Computed values

Q: What does r²SCAN give for Pd5Zn3 [Cmmm] (+1.5% biaxial strain in the (010) plane)?
A: The calculated band gap is 0.00 eV.

Task: estimate the HSE06 result for Pb2SiC [R3m] (at 0.5 GPa).
Answer: calculated band gap 0.00 eV

Q: What does optB88-vdW give for Pb₄GeTe₅ [#166]?
A: The calculated band gap is 0.69 eV.

Task: estimate the HSE12s result for ScMnPd₆ [#123].
Answer: calculated band gap 0.00 eV

Q: What does r2SCAN50 give for ScGaAl₂N₄ [#65] (external pressure of 6 GPa)?
A: The calculated band gap is 6.59 eV.

Q: What does r²SCAN give for NpB2C [R-3m]?
A: The calculated band gap is 0.00 eV.

Task: estimate the r²SCAN result for In₇Pb₅ [#25] ((001)-plane biaxial strain: +1.5%).
Answer: calculated band gap 0.00 eV

Q: What does r2SCAN+rVV10+SOC give for Ta₇Ni [#229] ((110)-plane biaxial strain: +2.25%)?
A: The calculated band gap is 0.00 eV.

Task: estimate the OFR2 result for SrCoNi₄ [#187].
Answer: calculated band gap 0.00 eV

Task: estimate the r2SCAN+rVV10 result for Y₄Ru₄Ga [#12] (fixed Y₄Co₄Ga cell).
Answer: calculated band gap 0.00 eV

Task: estimate the LAK result for Fe₃Mo [#223] (fixed CrFe₃ cell) (remark: doubtful).
Answer: calculated band gap 0.00 eV

Task: estimate the WC result for Y₄RuNi₃ [#123].
Answer: calculated band gap 0.00 eV

Q: What does HSE06 give for an isolated sheet of Sn₂SeTe (-1.2% equibiaxial in-plane strain)?
A: The calculated band gap is 0.65 eV.

Task: estimate the LC-ωPBE result for BiAs₇S₁₂ [#6].
Answer: calculated band gap 5.48 eV

Task: estimate the r²SCAN result for Y₅Cu₄Ga [#123] (under uniaxial strain of -1.2% in the [001] direction).
Answer: calculated band gap 0.00 eV

Q: What does SG4 give for MgPb4SSe4 [I4/m] (+1% biaxial strain in the (001) plane, other dimensions held)?
A: The calculated band gap is 0.69 eV.

Task: estimate the PBE0 result for RbAuH₂S₂ [#6].
Answer: calculated band gap 2.84 eV

Q: What does HISS give for Nb₅MnPt₄ [#123]?
A: The calculated band gap is 0.00 eV.

Q: What does HSE06 give for NaLi₃O₄ [#2] (P-1 ordering, 56% unlike pairs) (remark: doubtful: the cells may differ in a second way, such as a distortion that only some of them made, so their differences needn't come from the stated change)?
A: The calculated band gap is 4.61 eV.

Task: estimate the rVV10 result for C₆H₆N₂O₄Se [#9].
Answer: calculated band gap 2.52 eV

Task: estimate the HSE06+D3(BJ) result for C10H24P2O4 [C2/m] (-1% uniaxial strain along [001]).
Answer: calculated band gap 4.88 eV

Q: What does HSE12s give for Ta₃NbSn₂O₁₂ [#1]?
A: The calculated band gap is 2.82 eV.

In experiments on unstrained Ba0.5Sr0.5Nb2O6 (alloy, P4bm), the optical gap is 3.4 eV (indirect, with tail to 2.6 eV, photoelectrolysis quantum efficiency).
Task: estimate the AM05 result for SBN50 [#10] ((100)-plane biaxial strain: -1.2%).
Answer: calculated band gap 2.77 eV

Experimentally, Ta2O5 (phase not stated) has a band gap of 4.0 eV (n-type).
Q: What does BLYP give for Ta2O5 [C2/m] (+2.4% uniaxial strain along [100])?
A: The calculated band gap is 3.26 eV.